Computed values

Within r2SCAN+rVV10, Cu_4/α-Al₂O₃(0001) (fluorinated surface, 15.3 bridging F nm⁻²) (lowest-energy structure lying parallel to the surface) is found to have a closest Cu···Cu contact within the cluster of 2.23 Å, a d_min to surface F of 2.84 Å, a net Bader charge of the cluster of 0.09 e, a Hirshfeld net spin population N↑ − N↓ of the cluster of 0.0 μB and a cluster/support interaction energy with the isolated cluster kept at its adsorbed geometry (positive for attraction) of 0.42 eV. a 6-atom Cu cluster on bare β-Mo2N(001) (lowest heaped or upright form) was studied in DFT (PBEsol) (remark: the heaped form may be barely stable, or a saddle), where its closest Cu···Cu contact within the cluster equals 2.32 Å, its d_min to surface N equals 1.94 Å, its net Bader charge of the cluster equals -0.38 e, its Hirshfeld net spin population N↑ − N↓ of the cluster equals 0.0 μB and its cluster/support interaction energy with the isolated cluster kept at its adsorbed geometry (positive for attraction) equals 9.66 eV. Within r2SCAN+rVV10, a 3-atom Cu cluster on Mo(110) (lowest flat-lying form) is found to have a closest Cu···Cu contact within the cluster of 2.49 Å, a d_min to surface Mo of 2.45 Å, a net Bader charge of the cluster of -0.73 e, a Hirshfeld net spin population N↑ − N↓ of the cluster of 0.0 μB and a cluster/support interaction energy with the isolated cluster kept at its adsorbed geometry (positive for attraction) of 8.40 eV. a 2-atom Cu cluster on bare GaN(10-10) (lowest flat-lying form) was studied in r2SCAN+rVV10 (remark: the flat form isn't level), where its closest Cu···Cu contact within the cluster equals 2.26 Å, its d_min to surface N equals 1.89 Å, its net Bader charge of the cluster equals 0.22 e, its Hirshfeld net spin population N↑ − N↓ of the cluster equals 0.0 μB and its cluster/support interaction energy with the isolated cluster kept at its adsorbed geometry (positive for attraction) equals 3.53 eV.